Q: What does r2SCAN give for NbRhPtAg (No. 119)?
A: The resistivity from phonons at 300 K (in the basal plane) is 13.13 μΩ cm, the resistivity from phonons at 300 K (along c) is 7.656 μΩ cm, the electron-phonon coupling constant λ is 0.218 and the electrons' mean free path at 300 K is 11.83 nm.